First-principles data

When the reaction H2* → 2 H* on Mo(321) precovered with 2.4 (Cp) per nm² (1.67 nm² cell) is calculated with optB88-vdW//rev-vdW-DF2 (remark: the same calculation in rev-vdW-DF2 missed its lab check on clean surfaces' barriers; the layer has a lower arrangement that the search missed; the clean surface's cell may differ in width), the ΔEa,app (covered − clean), with gas-phase reference states is 0.08 eV.

When the reaction Ir(C2H4)2(acac)* → Ir(C2H4)2* + acac* on Ir(111) precovered with 7.4 Si per nm² (1.61 nm² cell, acac: acetylacetonate) is calculated with r²SCAN+rVV10//rev-vdW-DF2 (remark: the same calculation in rev-vdW-DF2 missed its lab check on clean surfaces' barriers; the clean surface's value is doubtful), the ΔEa,app (covered − clean), with gas-phase reference states is -0.97 eV.